crystal  case  method  remark  result
bare tungsten(110)  reaction Mo(C6H6)2 → C12H11Mo* + H* (by C-H scission) at a full inhibitor layer of acetic acid (bound by AcOH → C2H3O2* + ½ H2; 7.4 per nm²), cell footprint 1.48 nm²  optB88-vdW//r2SCAN+rVV10  not checked against measurements; a structure isn't fully relaxed; from a constrained structure, not a true saddle; the inhibitors move aside, over an unknown barrier  transition-state energy (relative to the separated reactants) 6.59 eV; shift of the transition-state energy by the inhibitor (inhibited less uninhibited surface, each at its best site) 9.45 eV
a-HfO2 (6.7 OH/nm²)  reaction O-H* + Hf(MeCp)2Me2 → O-Hf(MeCp)Me2* + MeCpH (Hf(MeCp)2Me2 = dimethylbis(methylcyclopentadienyl)hafnium) at a full inhibitor layer of aniline (bound by aniline + OH* → C6H6N* + H2O; 4.2 per nm²), less one molecule per cell,, cell footprint 1.19 nm²  HSE06-D3(BJ)//r2SCAN+rVV10  not checked against measurements; a surface atom is drawn up, over an unknown barrier; an unconfirmed saddle; one patch of a glass that a learned potential made  transition-state energy (relative to the separated reactants) 2.25 eV; activation barrier (from the adsorbed state) 3.16 eV; shift of the transition-state energy by the inhibitor (inhibited less uninhibited surface, each at its best site) 2.42 eV
a-SiO2 (4.1 OH/nm²)  reaction O-[C3H9Si]* + HfCp2Me2 → O-Hf(C5H5)2Me* + [C3H9Si]Me (HfCp2Me2 = bis(cyclopentadienyl)dimethylhafnium) at a full inhibitor layer of (dimethylamino)trimethylsilane (bound by SiMe3(NMe2) + H* → SiC3H9* + C2H7N; 2.8 per nm²), less one molecule per cell,, cell footprint 1.45 nm²  HSE06-D3(BJ)//r2SCAN+rVV10  not checked against measurements; an unconfirmed saddle; one patch of a glass that a learned potential made; the slab has a lower form  transition-state energy (relative to the separated reactants) 1.24 eV; activation barrier (from the adsorbed state) 2.10 eV
bare ruthenium(0001)  reaction Ru(EtCp)2 → C14H17Ru* + H* (by C-H scission; Ru(EtCp)2 = bis(ethylcyclopentadienyl)ruthenium) at a full inhibitor layer of butylamine (bound by BuNH2 → C4H10N* + ½ H2; 2.5 per nm²), less one molecule per cell,, cell footprint 1.57 nm²  rev-vdW-DF2//r2SCAN+rVV10  not checked against measurements; a higher saddle may lie on the way; an unconfirmed saddle; the inhibitors move aside, over an unknown barrier  transition-state energy (relative to the separated reactants) -1.01 eV; activation barrier (from the adsorbed state) 0.14 eV; shift of the transition-state energy by the inhibitor (inhibited less uninhibited surface, each at its best site) 0.82 eV